First-principles data

Q: What does r²SCAN give for La12Co6Al in Im-3?
A: The shortest Co–Co bond length is 2.26 angstrom, the La–Co nearest-neighbor distance is 2.80 angstrom and the La–Al nearest-neighbor distance is 3.68 angstrom.

Q: What does r²SCAN give for YRhAu2 in #139?
A: The V/N is 18.2 Å3/atom.